Calculated properties

| Formula | Space group | Theory | Result |
|---|---|---|---|
| Cu$_{2}$InF$_{8}$ | C2/m | r2SCAN meta-GGA | Cu 3d contribution to N(E$_{F}$) in states per eV per Cu atom 0.35; In 5s contribution to N(E$_{F}$) in states per eV per In atom 0.001; In 5p contribution to N(E$_{F}$) in states per eV per In atom 0.001; F 2p contribution to N(E$_{F}$) in states per eV per F atom 0.035 |
| Pd$_{8}$CuGa$_{2}$ | Immm | r2SCAN meta-GGA | Pd 4d contribution to N(E$_{F}$) in states per eV per Pd atom 0.51; Cu 3d contribution to N(E$_{F}$) in states per eV per Cu atom 0.27; Ga 4s contribution to N(E$_{F}$) in states per eV per Ga atom 0.095; Ga 4p contribution to N(E$_{F}$) in states per eV per Ga atom 0.33 |
| NbCo$_{2}$B | P2$_{1}$/c | r2SCAN meta-GGA | Nb 4d contribution to N(E$_{F}$) in states per eV per Nb atom 0.39; Co 3d contribution to N(E$_{F}$) in states per eV per Co atom 0.59; B 2p contribution to N(E$_{F}$) in states per eV per B atom 0.14 |
| Ba$_{3}$Bi$_{2}$InO$_{9}$ | P$\bar{3}$m1 | r2SCAN meta-GGA | Ba 5d contribution to N(E$_{F}$) in states per eV per Ba atom 0.001; Bi 6s contribution to N(E$_{F}$) in states per eV per Bi atom 0.12; Bi 6p contribution to N(E$_{F}$) in states per eV per Bi atom 0.019; In 5s contribution to N(E$_{F}$) in states per eV per In atom 0.018; In 5p contribution to N(E$_{F}$) in states per eV per In atom 0.019; O 2p contribution to N(E$_{F}$) in states per eV per O atom 0.053 |